## monoclinic Nb₆C₅, (110) facet, 13.6 Å film
GGA-PBE results
work function: 3.34 eV

## NiCu₄Al₅ (Cm), (010) facet, 4.1 Å film
GGA-PBEsol results
work function: 4.58 eV